We ran BLYP on Zr3Te2S [R32] and found that its frequency of the lowest Γ-point optical mode (negative values denote imaginary frequencies) is 105.1 1/cm.